First-principles data

Q: What does DFT-LDA give for a freestanding sheet of SnGeS₂Se₂ (space group C2/m, #12) (2L)?
A: The ionisation energy is 5.87 eV.

Task: estimate the HSE06@PBE result for alpha-gallium(III) oxide(0001) surface (space group R3̄c, #167) (film 9.0 angstroms in thickness).
Answer: ionisation energy 7.99 eV